DFT results

- β-Si3N4(0001) with surface densities of 6.0 nm⁻² for OH and 6.0 nm⁻² for NH, ordered monolayer of the silanetriol C8H20O3Si (O-H* + R-Si(OH)3 → O-Si(OH)2R* + H2O, R = octyl), 2 molecules per nm², 1 per cell: rev-vdW-DF2 (remark: this kind of calculation missed its lab check; the silanes aren't cross-linked) d_SAM (top uncoated-surface atom to top adsorbate atom, excl. H) 5.4 angstrom
- SiMe2Cl2 adsorbed on Ir(111), with a quarter layer of O in fcc hollows (2×2), coverage 0.98 per nm², intact: r²SCAN+rVV10 (remark: at best metastable, as a reacted form is lower in r2SCAN+rVV10) E_def,surf 0.05 eV, distortion energy of the adsorbate, E_dist,ads 0.10 eV, interaction energy (E_int) of the distorted fragments, adsorbate and surface -1.01 eV, nonlocal vdW term of the adsorption energy -0.51 eV